Crystal; Case; Method; Remark; Initial-state ΔBE(O 1s) vs. the O mean in the defect-free film [eV]; Initial-state O 1s core-level binding energy shift relative to the same atom in the defect-free structure [eV]
low-density a-InGaZnO4 (ρ = 5.53 g/cm³); "O atom (bonded to 2 In, 1 Ga and 1 Zn; 3.53 Å from the defect) at an O vacancy (charge +2; the missing O was bonded to 2 In and 2 Zn; nearest metals In at 2.0 Å, Zn at 2.5 Å, In at 2.6 Å, Zn at 3.1 Å and Zn at 3.3 Å)"; r2SCAN; "not checked against measurements; a learned potential made the glass; includes a lasting rearrangement of the glass; without the cell's charged background, about 0.2 eV higher per unit of positive charge; with the core hole its sign may differ"; 0.69; -0.17